Computed values

Compound	Space group	Method	Result
Hf3Fe8Si	#160	r2SCAN	minimum Fe–Fe interatomic distance 2.42 Å; first-neighbor distance r(Fe–Si) 2.76 Å; first-neighbor distance r(Hf–Fe) 2.79 Å
Cs2CmNb2O7	Cmcm	r2SCAN	first-neighbor distance r(Nb–O) 1.84 Å; Cm–O nearest-neighbor distance 2.39 Å; first-neighbor distance r(Cs–O) 2.83 Å
HfTa3Co2	#42	r2SCAN	minimum Co–Co interatomic distance 2.53 Å; first-neighbor distance r(Ta–Co) 2.59 Å; first-neighbor distance r(Hf–Co) 2.64 Å
Co4Ni4Ir	I4/mmm	r2SCAN	minimum Co–Co interatomic distance 2.39 Å; minimum Ni–Ni interatomic distance 2.46 Å; first-neighbor distance r(Co–Ir) 2.53 Å
Sr2Pt3AgZn4	#115	r2SCAN	first-neighbor distance r(Pt–Zn) 2.51 Å; first-neighbor distance r(Ag–Zn) 2.58 Å; first-neighbor distance r(Sr–Pt) 3.31 Å
VZn6	#225	r2SCAN	first-neighbor distance r(V–Zn) 2.68 Å; minimum Zn–Zn interatomic distance 2.68 Å
RuCu4Zn5	#47	r2SCAN	first-neighbor distance r(Cu–Zn) 2.53 Å; first-neighbor distance r(Ru–Zn) 2.60 Å
LaIr2B2	Fddd	r2SCAN	first-neighbor distance r(Ir–B) 2.10 Å; first-neighbor distance r(La–B) 3.04 Å
ThOs4P12	Im-3	r2SCAN	minimum P–P interatomic distance 2.33 Å; first-neighbor distance r(Os–P) 2.36 Å; first-neighbor distance r(Th–P) 3.10 Å
PdSc3O6	#148	r2SCAN	first-neighbor distance r(Pd–O) 2.00 Å; first-neighbor distance r(Sc–O) 2.03 Å
FrBr2	I4/mmm	r²SCAN+rVV10	minimum Br–Br interatomic distance 2.50 Å; first-neighbor distance r(Fr–Br) 3.64 Å
KSc5Se8	#12	r²SCAN+rVV10	first-neighbor distance r(Sc–Se) 2.63 Å; first-neighbor distance r(K–Se) 3.54 Å
ScMo5	Cmmm	r2SCAN	minimum Mo–Mo interatomic distance 2.65 Å; first-neighbor distance r(Sc–Mo) 2.80 Å
La5P4F	#79	r²SCAN+rVV10	first-neighbor distance r(La–F) 2.49 Å; first-neighbor distance r(La–P) 2.92 Å
NaMgIrH4	P21/m	r2SCAN	first-neighbor distance r(Ir–H) 1.64 Å; first-neighbor distance r(Mg–H) 2.06 Å; first-neighbor distance r(Na–H) 2.27 Å
palladium diselenide	#64	r²SCAN+rVV10	first-neighbor distance r(Pd–Se) 2.50 Å